Within DFT-PBE, a nanosheet of 1T-platinum diselenide in P-3m1, #164 (1L) is found to have a valence band maximum below the vacuum level of 5.59 eV. Within MACE-MPA-0+D3(BJ) (machine-learned potential), the monoclinic copper germanium sulfide(010) surface in Cc, #9 (film thickness 5.7 Å) is found to have a surface energy σ of 0.68 J/m2. CGeSi2 in P3m1, #156 was studied in DFT-PBEsol, where its volume equals 15.3 Å³/atom. AsBaPRh2 in I4mm, #107 was studied in PET-MAD-S 1.6 (machine-learned potential) (remark: without LO-TO splitting), where its highest optical phonon frequency at Γ equals 331 cm-1.